Computed values

Formula & System & Functional & Remark & Energy of mixing from Cr2Cl3Br3 and Cr2I3Br3 as such sheets [meV/atom] \\
\hline
Cr$_2$I$_2$ClBr$_3$ & 2D form & MACE-MPA-0 (machine-learned potential) & doubtful: the cell and its end members may not have kept one structure & 4.109 \\